Calculated properties

When PRhY in P2₁3 is calculated with r2SCAN meta-GGA, the α_s (opaque sample) is 49 %, the daylight transmittance of a 10 nm film is 24 % and the average interband contribution to Im(ε) in the 800–2500 nm range is 28. We ran r2SCAN meta-GGA on Ag₂Ca₂Ge₂Sr in R-3m and found that its α_s (opaque sample) is 57 %, its daylight transmittance of a 10 nm film is 19 %, its spectral width of the indefinite-permittivity range is 0.00 eV and its average interband contribution to Im(ε) in the 800–2500 nm range is 5.4.